the gas-phase dissociative electron attachment e⁻ + IrI(CO)3 → Ir(CO)3⁻ + I | B2GP-PLYP-D3(BJ)//ωB97X-D3(BJ) (remark: not checked against measurements) | thermodynamic threshold energy at 0 K 0.31 eV
IrSi in Pnma, free-standing 0.42 nm thick (101) film, 6 atomic layers, both faces Ir-terminated and cut 0.21 Å above the next Si layer, 300 K, current along [010] | r²SCAN (remark: not checked against measurements; partly reconstructed from the ideal cut) | G<sub>ball</sub>/W (ΔE<sub>F</sub> = -0.2 eV) 3.50 G₀/nm | G<sub>ball</sub>/W (ΔE<sub>F</sub> = -0.1 eV) 3.46 G₀/nm | G<sub>ball</sub>/W (ΔE<sub>F</sub> = +0.1 eV) 2.81 G₀/nm | G<sub>ball</sub>/W (ΔE<sub>F</sub> = +0.2 eV) 2.87 G₀/nm
α-AlF3(01-12) with one added AlF3 unit, reaction Al* + 3 F* + 3 HCl(g) → AlCl3(g) + 3 HF(g) at the added Al atom (originally bonded to 5 F), 1.92 nm² cell | r²SCAN+rVV10 (remark: this method missed its lab check on which materials etch) | energy change of the overall reaction per etched atom 4.18 eV
zinc-blende GeSi in F-43m, Ru on Si's site, ordered model, neutral, 1e20 defects/cm³ | r²SCAN + T-matrix and Boltzmann transport (remark: this method missed its lab check; the real, disordered material conducts heat much less well) | lattice thermal conductivity at 300 K with defect scattering from the mass difference only 66.8 W/(m·K) | lattice thermal conductivity at 300 K with defect scattering from force-constant changes only 92.9 W/(m·K)
neutral Si–N hydrolysis of Si(OH)<sub>3</sub>-NH<sub>2</sub> (Si3N4 cluster model) in water, 6 additional explicit water molecules, pure water, associative pathway, not the lowest one found | ωB97M-V/C-PCM//B3LYP-D4 (remark: this method missed its lab check; ωB97M-V's Si-N barriers are far below those from measured etch rates) | Gibbs free energy of activation ΔG‡ at 25 °C for the greatest climb from the reactants or any previously reached minimum 62.7 kJ mol⁻¹
pristine ruthenium (0001) substrate, surface Ru atom (bonded to 9 Ru, and to N of the adsorbate; 0.1 Å above the adsorbate-free surface's top heavy atom) beside intact adsorbed NH3, at a coverage of 0.99/nm² | RPBE ΔSCF on r²SCAN+rVV10 geometries | ruthenium 3d5/2 electron binding energy below the Fermi level after calibration against a single experimental peak 279.84 eV | XPS chemical shift of Ru 3d5/2 from the substrate component -0.15 eV
monoclinic HfO2 in P21/c, Y on Hf's site next to a vacancy of O, charge 0, spin 1/2, on the O site with 3 Hf at a mean 2.08 Å, about C1 symmetry, nucleus: O with 2 Hf at 2.02 to 2.04 Å and 1 Y at 2.23 Å, 3.68 Å from the atom with the most spin | HSE | net p-electron spin within the atom's projector augmented-wave sphere 0.008 electrons
electron-induced fragmentation of a free Hf(NH<sub>2</sub>) molecule into a singly charged hafnium cation, neutral NH<sub>2</sub> and 2 outgoing electrons | CCSD(T)//ωB97X-D3(BJ) (remark: not checked against measurements; an atom's spin-orbit lowering may be too small) | thermodynamic threshold energy at 0 K 10.88 eV
amorphous In-Ga-Zn oxide (In:Ga:Zn = 3:2:1), O atom (bonded to 1 In, 2 Ga and 1 Zn; to 1 In and 2 Ga without the defect; 3.03 Å from the defect) at an O vacancy holding two H (charge +2; as one H on metal and a hydroxyl; the missing O was bonded to 2 In and 1 Zn; nearest metals In at 1.9 Å, Zn at 2.3 Å, In at 2.6 Å, Ga at 2.9 Å and Ga at 3.3 Å) | LAK on r²SCAN geometries (remark: such values missed their lab check; a learned potential made the glass) | C_Q (e²qQ/h) of ¹⁷O 2.47 MHz
an isolated pair of neutral Ti and Se atoms, lowest electronic state found, positive if the Se end is positive | scalar-relativistic r²SCAN | dipole moment μ at an interatomic distance of 1.2 Å 0.98 D | dipole moment μ at an interatomic distance of 1.3 Å -0.27 D | dipole moment μ at an interatomic distance of 1.4 Å -1.19 D | dipole moment μ at an interatomic distance of 1.5 Å -2.13 D | dipole moment μ at an interatomic distance of 1.6 Å -2.77 D | dipole moment μ at an interatomic distance of 1.8 Å -3.71 D
hydrogenated amorphous silicon nitride (a-SiN:H, 20 at.% H, Si<sub>44</sub>N<sub>62</sub>H<sub>26</sub> supercell), reaction Si-N + NH3 → Si-NH2 + H-N of one molecule with one Si-N bond, at one 1.79 Å bond picked for a low transition state and for a low product, with the attacked Si bonded to 1 H and 3 N, and the leaving N to 1 H and 2 Si at angles of 109° and 136° to the bond | transition-state theory on r²SCAN+rVV10 (remark: not checked against measurements; the glass is a bond-switching model; no tunnelling or back reaction) | log10(A/s⁻¹) at 25 °C (ZPE term included in A) 13.7 | log10(k/s⁻¹) at 400 °C, with the molecule already next to the bond 7.6 | log10(A/s⁻¹) at 400 °C (ZPE term included in A) 12.6 | log10(k/s⁻¹) at 900 °C, with the molecule already next to the bond 9.4 | log10(A/s⁻¹) at 900 °C (ZPE term included in A) 12.3
clean Si(100)-p(2×2) with buckled dimers, Cl atom (bonded to Si of the surface; one of 2 alike) of reacted SOCl2 (split into OS (on Si) and 2 × Cl (on Si)), at a coverage of 0.85/nm² | PBEsol ΔSCF on r²SCAN+rVV10 geometries (remark: not checked against measurements; other products may be lower) | Cl 2p3/2 XPS chemical shift referenced to the Cl atom bonded to S in the free SOCl<sub>2</sub> molecule -2.55 eV